First-principles data

* B1 lithium hydride, Pm atom occupying a Li lattice site (PmLi), Δμ at the growth limit of lowest defect ΔHf: r²SCAN with HSE06 band edges ΔEf(q = +2) with the Fermi energy at the VBM -2.55 eV, ΔEf(q = +1) with the Fermi energy at the VBM 0.03 eV, ΔEf(q = 0) with the Fermi energy at the VBM 3.35 eV, ΔEf(q = -1) with the Fermi energy at the VBM 7.60 eV, ΔEf(q = -2) with the Fermi energy at the VBM 12.22 eV
* AgCoO2 in P63/mmc, interstitial H, in the growth that favours it most: r²SCAN with HSE06 band edges (remark: further charges may be stable) ΔEf(q = +1) with the Fermi energy at the VBM 0.37 eV, ΔEf(q = 0) with the Fermi energy at the VBM 2.44 eV
* alpha-alumina in R3̄c, Cl atom occupying an O lattice site (ClO), Δμ at the growth limit of lowest defect ΔHf: r²SCAN with HSE06 band edges (remark: further charges may be stable) ΔEf(q = +1) with the Fermi energy at the VBM -0.94 eV, ΔEf(q = -1) with the Fermi energy at the VBM 15.20 eV
* 4H-silicon carbide, Ta interstitial (Taᵢ), Δμ at the growth limit of lowest defect ΔHf: r²SCAN with HSE06 band edges ΔEf(q = -1) with the Fermi energy at the VBM 14.54 eV
* rhombohedral CdInAsS in R3m, Tb atom occupying a Cd lattice site (TbCd), Δμ at the growth limit of lowest defect ΔHf: r²SCAN+rVV10 with HSE06 band edges ΔEf(q = +1) with the Fermi energy at the VBM 0.66 eV, ΔEf(q = 0) with the Fermi energy at the VBM 1.57 eV
* MgTeO4 in P2/c, Li on Mg's site, in equilibrium with the phases into which the crystal would decompose: r²SCAN with HSE06 band edges (remark: further charges may be stable) ΔEf(q = 0) with the Fermi energy at the VBM 2.05 eV, ΔEf(q = -1) with the Fermi energy at the VBM 3.40 eV
* BaWTeO5F2 in P21/c, Te vacancy, in the growth that favours it most: r²SCAN with HSE06 band edges (remark: further charges may be stable) ΔEf(q = +2) with the Fermi energy at the VBM 3.08 eV, ΔEf(q = +1) with the Fermi energy at the VBM 4.38 eV, ΔEf(q = 0) with the Fermi energy at the VBM 5.28 eV, ΔEf(q = -2) with the Fermi energy at the VBM 8.46 eV, ΔEf(q = -3) with the Fermi energy at the VBM 11.20 eV, ΔEf(q = -4) with the Fermi energy at the VBM 14.05 eV
* CuPt-type In₀.₅Ga₀.₅P, interstitial P (Pᵢ), Δμ at the growth limit of lowest defect ΔHf: r²SCAN with HSE06 band edges ΔEf(q = +1) with the Fermi energy at the VBM 2.08 eV, ΔEf(q = 0) with the Fermi energy at the VBM 2.66 eV, ΔEf(q = -1) with the Fermi energy at the VBM 3.74 eV